Simulation summary

bare Mo(110), reaction C3H9Si* → CH3* + C2H6Si* at a full inhibitor layer of chlorotrimethylsilane (bound by SiMe3Cl → SiC3H9* + Cl*; 2.0 per nm²), 1.54 nm² cell
functional: transition-state theory on r2SCAN+rVV10
remark: this method missed its lab check on layers' densities and losses; with estimated vibrations
Arrhenius activation energy of the forward reaction at 250 °C: 0.42 eV
log10 A_fwd (pre-exponential in s⁻¹, T = 250 °C): 13.1
log10[k₊ (s⁻¹)] for the forward reaction at 250 °C: 9.1
log10 of the one-way (forward) rate per site in s⁻¹ at 250 °C, with no reverse reaction: 9.1

model of the native oxide film on cobalt, wurtzite CoO(0001) with bridging OH at a surface density of 5.7 nm⁻², reaction C4H12NOSi* + H* → C4H13NOSi at a full inhibitor layer of bis(dimethylamino)dimethylsilane (bound by SiMe2(NMe2)2 + H* → SiC4H12N* + C2H7N; 2.8 per nm²), 1.40 nm² cell
functional: transition-state theory on optB88-vdW//r2SCAN+rVV10
remark: r2SCAN+rVV10 missed its lab check on layers' densities and losses; the saddle may be that of another motion; this method nearly closes the oxide's gap
Arrhenius activation energy of the forward reaction at 250 °C: 1.34 eV
log10[k₊ (s⁻¹)] for the forward reaction at 250 °C: 0.9
log10 of the back-reaction rate constant in s⁻¹ at 250 °C: 11.0

bare tungsten(110), reaction C3H7O* → C3H6 + OH* at a full inhibitor layer of isopropanol (bound by iPrOH → C3H7O* + ½ H2; 4.0 per nm²), 1.48 nm² cell
functional: transition-state theory on r2SCAN+rVV10
remark: this method missed its lab check on layers' densities and losses; with estimated vibrations
Arrhenius activation energy of the forward reaction at 250 °C: 0.95 eV
log10 A_fwd (pre-exponential in s⁻¹, T = 250 °C): 13.5
log10[k₊ (s⁻¹)] for the forward reaction at 250 °C: 4.3
log10 of the back-reaction rate constant in s⁻¹ at 250 °C: 7.3

a-Si₃N₄ slab terminated by NH₂ (4.3 nm⁻²) and NH (4.3 nm⁻²), reaction C8H18O3P* + H* → C8H18 + HO3P* at a full inhibitor layer of octylphosphonic acid (bound by OctPO3H2 + NH2* → PC8H18O3* + NH3; 4.3 per nm²), 1.16 nm² cell
functional: transition-state theory on rev-vdW-DF2//r2SCAN+rVV10
remark: r2SCAN+rVV10 missed its lab check on layers' densities and losses; its edge-sharing tetrahedra may be unusually reactive; one patch of a glass that a learned potential made; the slab has a lower form
Arrhenius activation energy of the forward reaction at 250 °C: 2.65 eV
log10[k₊ (s⁻¹)] for the forward reaction at 250 °C: -11.9